Calculated properties

DFT (r2SCAN) run on NaZnFe2O4 (R-3m, #166) finished: calculated density = 5.39 g/cc, decomposition energy ΔE_d (compound minus competing phases) = 87 meV per atom, E_coh per atom = 4.48 eV atom⁻¹, electronic DOS g(E_F) = 0.20 per eV per atom
r²SCAN+rVV10 run on vacancy-ordered double perovskite rubidium hexabromoplatinate (Fm-3m, #225) finished: calculated density = 5.07 g/cc, decomposition energy ΔE_d (compound minus competing phases) = -129 meV per atom, E_coh per atom = 3.04 eV atom⁻¹
r²SCAN+rVV10 run on Na2H(OH) (Pmmn, #59) finished: calculated density = 1.83 g/cc, decomposition energy ΔE_d (compound minus competing phases) = 43 meV per atom, E_coh per atom = 2.92 eV atom⁻¹
r²SCAN+rVV10 run on MgSb2Se4 (Fd-3m, #227) finished: calculated density = 4.95 g/cc, decomposition energy ΔE_d (compound minus competing phases) = 94 meV per atom, E_coh per atom = 3.13 eV atom⁻¹
r²SCAN+rVV10 run on P8S3 (R3, #146) finished: calculated density = 2.06 g/cc, decomposition energy ΔE_d (compound minus competing phases) = 56 meV per atom, E_coh per atom = 3.46 eV atom⁻¹
DFT (r2SCAN) run on YZrSe2 (R-3m, #166) finished: calculated density = 6.31 g/cc, decomposition energy ΔE_d (compound minus competing phases) = 214 meV per atom, E_coh per atom = 5.31 eV atom⁻¹, electronic DOS g(E_F) = 0.42 per eV per atom
r²SCAN+rVV10 run on BiGa2Se4 (P4/nnc, #126) finished: calculated density = 5.85 g/cc, decomposition energy ΔE_d (compound minus competing phases) = -29 meV per atom, E_coh per atom = 3.40 eV atom⁻¹
DFT (r2SCAN) run on Fe3Se2S4 (P21/c, #14) finished: calculated density = 5.78 g/cc, decomposition energy ΔE_d (compound minus competing phases) = 28 meV per atom, E_coh per atom = 3.85 eV atom⁻¹
DFT (r2SCAN) run on BaCuP (P63/mmc, #194) finished: calculated density = 5.50 g/cc, decomposition energy ΔE_d (compound minus competing phases) = -62 meV per atom, E_coh per atom = 3.99 eV atom⁻¹, electronic DOS g(E_F) = 0.11 per eV per atom
r²SCAN+rVV10 run on KCu2NbS4 (Ama2, #40) finished: calculated density = 3.53 g/cc, decomposition energy ΔE_d (compound minus competing phases) = -10 meV per atom, E_coh per atom = 4.51 eV atom⁻¹
DFT (r2SCAN) run on ZrVGa (Cmcm) finished: calculated density = 6.98 g/cc, decomposition energy ΔE_d (compound minus competing phases) = 70 meV per atom, E_coh per atom = 4.81 eV atom⁻¹, electronic DOS g(E_F) = 0.78 per eV per atom
DFT (r2SCAN) run on purple plague (AuAl2) finished: calculated density = 7.68 g/cc, decomposition energy ΔE_d (compound minus competing phases) = -183 meV per atom, E_coh per atom = 4.02 eV atom⁻¹, electronic DOS g(E_F) = 0.29 per eV per atom; vs measured: density 7.71 g/cm³ (fcc, X-ray density from lattice constant)